Calculated properties

PBEsol + Landauer transport predicts that Zn at the Σ9 (221)[1-10] symmetric tilt grain boundary in fcc Rh (substituting for Rh, 4.62 solute atoms per nm²) (remark: the same calculation in r2SCAN missed its lab check on pure metals' clean boundaries; may not be converged) has a ΔRA relative to the clean boundary of 0.171 fΩ m², an AR of 0.578 fΩ m², a R̄ of 56.5 % and a Landauer conductance per unit cross-sectional area of 0.9768 ×10¹⁵ S/m².
r2SCAN + Landauer transport gives the Cl-decorated Σ5(001) twist GB in fcc-Ir (substituting for Ir, 2.71 solute atoms per nm²) (remark: this method missed its lab check on pure metals' clean boundaries; may not be converged) a ΔRA relative to the clean boundary of 0.154 fΩ m², an AR of 0.758 fΩ m², a R̄ of 60.6 % and a Landauer conductance per unit cross-sectional area of 0.7989 ×10¹⁵ S/m².